Formula & Symmetry & Functional & Lowest optical phonon at the zone centre (negative if imaginary) [cm⁻¹] \\
\hline
Li$_2$TaAsO$_6$ & R$\bar{3}$, rhombohedral & MACE-MPA-0 (machine-learned potential) & -59.46 \\